Computed values

We ran r²SCAN+rVV10 on the reaction Ta-O-H* + GaMe3 → Ta-O-GaMe2* + CH4 (next cycle's ligand exchange; following O-H* + TaCl5 → O-TaCl4* + HCl and then O-TaCl4* + H2O → O-TaCl3(OH)* + HCl and then O-TaCl3(OH)* + H2O → O-TaCl2(OH)2* + HCl and then O-TaCl2(OH)2* + H2O → O-TaCl(OH)3* + HCl and then O-TaCl(OH)3* + H2O → O-Ta(OH)4* + HCl; the grafted Ta is bonded to one O and one OH of the surface) on (101)-oriented alpha-cristobalite SiO₂ with a silanol number of 4.9 OH/nm2 (all single silanols) (1.63 nm² cell) (remark: this method missed its lab check on barriers; other bonds change too) and found that its activation barrier (from the adsorbed state) is 0.73 eV, its transition-state energy (relative to the separated reactants) is -0.32 eV and its reverse barrier (from the adsorbed products) is 1.66 eV.

We ran RPBE//r²SCAN+rVV10 on the reaction I* + H* → HI(g) (recombinative desorption) at facing atoms of two dimer rows (Ge-I and Ge-H) on Ge(001)-(2×1):H surface, apart from the reacting sites (2.56 nm² cell) (remark: r2SCAN+rVV10 missed its lab check on barriers; no saddle was found) and found that its activation barrier is 2.13 eV.

When the etch step (*Si)2(*SiH)Si• + SF6(g) → (*Si)2(*SiH)SiF + SF5(g) (the dangling bond taking F from SF6) on (2×1)-reconstructed Si(100) surface with each dimer atom capped by a single H (1.18 nm² cell) is calculated with rev-vdW-DF2//r²SCAN+rVV10 (remark: r2SCAN+rVV10 missed its lab check on barriers; semilocal DFT tends to lower or remove radicals' barriers), the activation barrier (from the adsorbed state) is 0.08 eV, the transition-state energy (relative to the separated reactants) is -0.15 eV, the reverse barrier (from the adsorbed products) is 1.81 eV and the overall barrier (largest rise from any state to a later one, desorption included) is 0.31 eV.

When the etch step (*N)2(*NH)SiH + H2O(g) → (*N)2SiH(OH)···*NH2 (H2O adding across the Si-N back bond (to *NH)) on β-Si3N4(0001) with 6.0 Si-H and 6.0 NH per nm² (1.50 nm² cell) is calculated with r²SCAN+rVV10 (remark: this method missed its lab check on barriers), the activation barrier (from the adsorbed state) is 1.55 eV, the transition-state energy (relative to the separated reactants) is 1.13 eV, the reverse barrier is 0.61 eV and the overall barrier (largest rise from any state to a later one) is 1.55 eV.